Calculated properties

formula & theory & remark & unrelaxed work of separation [J/m²] & spacing [Å] & work function of the contact [eV] & change of vacuum level on adding the sheet [eV] \\
\hline
single-layer ZrS2/Pd(100) interface & r2SCAN+rVV10 & - & 1.72 & 2.00 & 5.17 & 0.338 \\
monolayer GaS on Sc(0001) & r2SCAN+rVV10 & the sheet didn't stay whole & 5.28 & 1.83 & 3.75 & 1.27 \\